First-principles data

formula, symmetry, method, result
triclinic C18H15BrO3, P-1, r²SCAN+rVV10, electric field gradient V_zz at Br 81.2 ×10²¹ V/m²; bromine electric field gradient (EFG) asymmetry parameter 0.03; magnitude of the Br quadrupole coupling constant 606 MHz; highest nuclear quadrupole resonance frequency of bromine 303 MHz
trigonal CsFeCr2O8, P-3, r²SCAN+U, electric field gradient V_zz at Cr 0.044 ×10²¹ V/m²; chromium electric field gradient (EFG) asymmetry parameter 0.27; magnitude of the Cr quadrupole coupling constant 0.161 MHz; highest nuclear quadrupole resonance frequency of chromium 0.082 MHz
hexagonal Y8CoIn3, P6_3mc, DFT-r2SCAN, electric field gradient V_zz at Co 1.18 ×10²¹ V/m²; cobalt electric field gradient (EFG) asymmetry parameter 0.00; magnitude of the Co quadrupole coupling constant 12.0 MHz; highest nuclear quadrupole resonance frequency of cobalt 2.57 MHz; electric field gradient V_zz at In 5.29 ×10²¹ V/m²; indium electric field gradient (EFG) asymmetry parameter 0.78
cubic Ca6Bi2NS, Fm-3m, r²SCAN+rVV10, electric field gradient V_zz at S 0.00 ×10²¹ V/m²
hexagonal BaThN2, P6_3/mmc, DFT-r2SCAN, electric field gradient V_zz at Ba -24.9 ×10²¹ V/m²; barium electric field gradient (EFG) asymmetry parameter 0.00; magnitude of the Ba quadrupole coupling constant 142 MHz; highest nuclear quadrupole resonance frequency of barium 71.1 MHz; electric field gradient V_zz at Th 39.7 ×10²¹ V/m²; thorium electric field gradient (EFG) asymmetry parameter 0.00
monoclinic RbInSn2Cl6, C2/c, r²SCAN+rVV10, electric field gradient V_zz at Rb 2.45 ×10²¹ V/m²; rubidium electric field gradient (EFG) asymmetry parameter 0.67; magnitude of the Rb quadrupole coupling constant 7.91 MHz; highest nuclear quadrupole resonance frequency of rubidium 4.24 MHz; electric field gradient V_zz at In 4.18 ×10²¹ V/m²; indium electric field gradient (EFG) asymmetry parameter 0.37
orthorhombic SrMnO2Br, Cmcm, r²SCAN+U, electric field gradient V_zz at Sr 2.95 ×10²¹ V/m²; strontium electric field gradient (EFG) asymmetry parameter 0.43; magnitude of the Sr quadrupole coupling constant 21.7 MHz; highest nuclear quadrupole resonance frequency of strontium 3.57 MHz; electric field gradient V_zz at Mn 10.7 ×10²¹ V/m²; manganese electric field gradient (EFG) asymmetry parameter 0.13
orthorhombic Mg3Hf2In3, Pmmm, DFT-r2SCAN, electric field gradient V_zz at Hf -0.75 ×10²¹ V/m²; hafnium electric field gradient (EFG) asymmetry parameter 0.15; magnitude of the Hf quadrupole coupling constant 61.3 MHz; highest nuclear quadrupole resonance frequency of hafnium 13.1 MHz
rhombohedral SrCuAu4In2, R-3m, DFT-r2SCAN, electric field gradient V_zz at Sr -0.10 ×10²¹ V/m²; strontium electric field gradient (EFG) asymmetry parameter 0.00; magnitude of the Sr quadrupole coupling constant 0.760 MHz; highest nuclear quadrupole resonance frequency of strontium 0.127 MHz; electric field gradient V_zz at Cu 1.22 ×10²¹ V/m²; copper electric field gradient (EFG) asymmetry parameter 0.00
monoclinic Co2ZnB, C2/m, DFT-r2SCAN, electric field gradient V_zz at Zn -3.72 ×10²¹ V/m²; zinc electric field gradient (EFG) asymmetry parameter 0.19; magnitude of the Zn quadrupole coupling constant 11.0 MHz; highest nuclear quadrupole resonance frequency of zinc 3.27 MHz; electric field gradient V_zz at B 0.37 ×10²¹ V/m²; boron electric field gradient (EFG) asymmetry parameter 0.13
tetragonal Sc2PdCu2, P4/mbm, DFT-r2SCAN, electric field gradient V_zz at Sc -1.41 ×10²¹ V/m²; scandium electric field gradient (EFG) asymmetry parameter 0.94; magnitude of the Sc quadrupole coupling constant 7.48 MHz; highest nuclear quadrupole resonance frequency of scandium 1.45 MHz; electric field gradient V_zz at Pd 8.71 ×10²¹ V/m²; palladium electric field gradient (EFG) asymmetry parameter 0.00
trigonal Sc3MgZn8, P3m1, DFT-r2SCAN, electric field gradient V_zz at Mg -0.23 ×10²¹ V/m²; magnesium electric field gradient (EFG) asymmetry parameter 0.00; magnitude of the Mg quadrupole coupling constant 1.12 MHz; highest nuclear quadrupole resonance frequency of magnesium 0.336 MHz
orthorhombic KLa2AgS4, Cmcm, r²SCAN+rVV10, electric field gradient V_zz at K 0.64 ×10²¹ V/m²; potassium electric field gradient (EFG) asymmetry parameter 0.55; magnitude of the K quadrupole coupling constant 0.928 MHz; highest nuclear quadrupole resonance frequency of potassium 0.487 MHz; electric field gradient V_zz at Ag 2.69 ×10²¹ V/m²; silver electric field gradient (EFG) asymmetry parameter 0.96
AgScF4, P21/c, DFT-r2SCAN, electric field gradient V_zz at Ag 11.9 ×10²¹ V/m²; silver electric field gradient (EFG) asymmetry parameter 0.51; electric field gradient V_zz at Sc -3.97 ×10²¹ V/m²; scandium electric field gradient (EFG) asymmetry parameter 0.14; magnitude of the Sc quadrupole coupling constant 21.1 MHz; highest nuclear quadrupole resonance frequency of scandium 4.52 MHz
tetragonal BaEu2PtO5, P-4b2, DFT-r2SCAN, electric field gradient V_zz at Ba -5.30 ×10²¹ V/m²; barium electric field gradient (EFG) asymmetry parameter 0.00; magnitude of the Ba quadrupole coupling constant 30.3 MHz; highest nuclear quadrupole resonance frequency of barium 15.1 MHz
monoclinic Rb2TlI3, C2/m, r²SCAN+rVV10, electric field gradient V_zz at Tl 0.46 ×10²¹ V/m²; thallium electric field gradient (EFG) asymmetry parameter 0.04